DFT results

We ran DFT-LDA on BeCd4Zn3Te8 in No. 6 (+2% biaxial strain in the (100) plane, other dimensions held) and found that its average nearest-neighbour interatomic distance is 2.632 Å, its min. Zn–1NN distance is 2.599 Å and its longest Zn bond length in the first coordination shell is 2.680 Å.
We ran GGA-PBE on In3Al2Sb5 in I-4m2 (on the lattice of Ga3Al2Sb5) and found that its average nearest-neighbour interatomic distance is 2.670 Å and its average of the 4 shortest interatomic distances from the In site is 2.747 Å.
We ran GGA-PBEsol on Ta6PtAl in No. 200 (on the lattice of Mo6PtAl) and found that its average nearest-neighbour interatomic distance is 2.541 Å and its average of the 14 shortest interatomic distances from the Ta site is 2.872 Å.
When a nanosheet of PbBr2 (plumbous bromide) (+4.8% biaxial strain in its plane) is calculated with GGA-PBEsol, the average nearest-neighbour interatomic distance is 3.056 Å, the geometric thickness (center to center of the outermost atoms) is 3.067 Å, the min. Br–1NN distance is 3.056 Å and the longest Br bond length in the first coordination shell is 3.056 Å.
When a sheet of Sb2S3 (+1.5% biaxial strain in its plane) is calculated with GGA-PBEsol, the average nearest-neighbour interatomic distance is 2.508 Å, the geometric thickness (center to center of the outermost atoms) is 4.813 Å, the min. Sb–1NN distance is 2.431 Å and the longest Sb bond length in the first coordination shell is 2.901 Å.
When Nb2CN in Cmmm (+2.25% shear strain between [010] and [001]) is calculated with GGA-PBEsol, the average nearest-neighbour interatomic distance is 2.176 Å, the min. Nb–1NN distance is 2.137 Å and the longest Nb bond length in the first coordination shell is 2.272 Å.
We ran GGA-PBE on a sheet of GaSe (on the lattice of GaTe) and found that its average nearest-neighbour interatomic distance is 2.521 Å, its geometric thickness (center to center of the outermost atoms) is 5.006 Å and its average of the 3 shortest interatomic distances from the Se site is 2.577 Å.
We ran PBE+D3(BJ) on Ga8Se7S in Cm (+1.5% shear strain between [100] and [010]) and found that its average nearest-neighbour interatomic distance is 2.443 Å, its min. Ga–1NN distance is 2.377 Å and its longest Ga bond length in the first coordination shell is 2.493 Å.
When SnS (stannous sulfide) in No. 62 (+3% biaxial strain in the (100) plane, other dimensions held) is calculated with GGA-PBEsol, the average nearest-neighbour interatomic distance is 2.633 Å, the min. S–1NN distance is 2.633 Å and the longest S bond length in the first coordination shell is 2.692 Å.
We ran PBE+D3(BJ) on NbWS4 in No. 187 (+1.5% biaxial strain in the (0001) plane, other dimensions held) and found that its average nearest-neighbour interatomic distance is 2.446 Å, its min. Nb–1NN distance is 2.459 Å and its longest Nb bond length in the first coordination shell is 2.459 Å.
We ran GGA-PBE on GaI3O9 in P63 (+3.6% biaxial strain in the (0001) plane, other dimensions held) and found that its average nearest-neighbour interatomic distance is 1.849 Å, its min. Ga–1NN distance is 2.023 Å and its longest Ga bond length in the first coordination shell is 2.041 Å.
We ran GGA-PBEsol on RuWNiAl in No. 216 (on the lattice of RuCoNiAl) and found that its average nearest-neighbour interatomic distance is 2.487 Å and its average of the 8 shortest interatomic distances from the W site is 2.487 Å.
We ran GGA-PBE on Ba3ZrTi2O9 in No. 25 (+3.38% shear strain between [010] and [100]) (remark: doubtful: the cell may not be fully relaxed) and found that its average nearest-neighbour interatomic distance is 2.126 Å, its min. Ti–1NN distance is 1.811 Å and its longest Ti bond length in the first coordination shell is 2.064 Å.
We ran GGA-PBEsol on a sheet of InBiPBr (+2% biaxial strain in its plane) and found that its average nearest-neighbour interatomic distance is 2.823 Å, its geometric thickness (center to center of the outermost atoms) is 4.790 Å, its min. P–1NN distance is 2.749 Å and its longest P bond length in the first coordination shell is 2.901 Å.
We ran r²SCAN on ZrN (zirconium(III) nitride) in No. 194 (+1% uniaxial strain along [0001], other dimensions held) and found that its average nearest-neighbour interatomic distance is 2.303 Å, its min. N–1NN distance is 2.303 Å and its longest N bond length in the first coordination shell is 2.303 Å.
When Ni3Fe in No. 166 (+2% uniaxial strain along [11-20], other dimensions held) is calculated with GGA-PBEsol, the average nearest-neighbour interatomic distance is 2.464 Å, the min. Fe–1NN distance is 2.463 Å and the longest Fe bond length in the first coordination shell is 2.507 Å.
When tetragonal strontium molybdate(VI) (+3% shear strain between [001] and [110]) is calculated with GGA-PBE, the average nearest-neighbour interatomic distance is 1.917 Å, the min. O–1NN distance is 1.783 Å and the longest O bond length in the first coordination shell is 1.786 Å.
When HfSi2O6 in No. 21 (at 12 GPa) is calculated with GGA-PBE (remark: doubtful), the average nearest-neighbour interatomic distance is 1.648 Å and the average of the 4 shortest interatomic distances from the Hf site is 1.948 Å.
When NiAs-type molybdenum mononitride in No. 194 (+1.5% uniaxial strain along [1-100], other dimensions held) is calculated with GGA-PBEsol, the average nearest-neighbour interatomic distance is 2.165 Å, the min. Mo–1NN distance is 2.165 Å and the longest Mo bond length in the first coordination shell is 2.168 Å.
We ran GGA-PBEsol on Pb3ZrTi2O9 in No. 6 (+3% biaxial strain in the (010) plane, other dimensions held) and found that its average nearest-neighbour interatomic distance is 2.023 Å, its min. Ti–1NN distance is 1.732 Å and its longest Ti bond length in the first coordination shell is 2.359 Å.
When zinc-blende ZnS in F-43m (+1.6% uniaxial strain along [001], other dimensions held) is calculated with GGA-PBE, the average nearest-neighbour interatomic distance is 2.370 Å, the min. S–1NN distance is 2.370 Å and the longest S bond length in the first coordination shell is 2.370 Å.
When ordered In0.5Ga0.5As0.5Sb0.5 in No. 25 (+1.6% biaxial strain in the (100) plane, other dimensions held) is calculated with GGA-PBEsol, the average nearest-neighbour interatomic distance is 2.609 Å, the min. Sb–1NN distance is 2.671 Å and the longest Sb bond length in the first coordination shell is 2.800 Å.
When PbHgSeTe in No. 160 (on the lattice of CdHgSeTe) is calculated with GGA-PBEsol, the average nearest-neighbour interatomic distance is 2.648 Å and the average of the 4 shortest interatomic distances from the Pb site is 2.802 Å.
When ScTaO4 (scandium orthotantalate) in No. 115 (at 2.5 GPa) is calculated with DFT-LDA (remark: doubtful), the average nearest-neighbour interatomic distance is 1.992 Å, the min. Ta–1NN distance is 1.959 Å and the longest Ta bond length in the first coordination shell is 1.959 Å.